hexagonal Pd2BiTe (P-6m2) / r2SCAN meta-GGA / nearest neighbours (Pd–Pd): 2.83 Å / nearest neighbours (Pd–Te): 2.83 Å / nearest neighbours (Pd–Bi): 2.84 Å
monoclinic Rb2PaPo3 (C2/m) / r2SCAN+rVV10 / net moment: 0.0 μB per atom
Cs2SeBr2F4 (I4/mmm) / r2SCAN+rVV10 / energy above hull: 46 meV/atom / cohesive energy: 3.17 eV/atom / density: 4.46 g/cm³
tetragonal TaPt5Zn4 (P4/mmm) / r2SCAN meta-GGA / mean Bader charge (Ta): 1.30 e / mean Bader charge (Pt): -0.78 e / mean Bader charge (Zn): 0.64 e
monoclinic NaMgPSO3·9H2O (P21) / r2SCAN+rVV10 / elastic constant (C46): 0.5 GPa
CaPt2Ga5 (Immm) / r2SCAN meta-GGA / calculated band gap: 0.0 eV
CuMn2Se2S2 (F-43m) / r2SCAN meta-GGA / magnetisation: 0.62 T / spin polarisation at Fermi level: 99 %
Cd2NpI8 (C2/m) / r2SCAN+rVV10 / band centre from the valence band top (filled shells, I 5p): -1.70 eV